Calculated properties

We ran SevenNet-l3i5 (machine-learned potential) on the (11-20) alpha-lithium metaaluminate surface in #166 (8.5 Å film) and found that its specific surface energy is 1.90 J m⁻².